Formula  Space group  Method  Theoretical electronic band gap [eV]
Ni14IrGa  Amm2  r2SCAN  0.00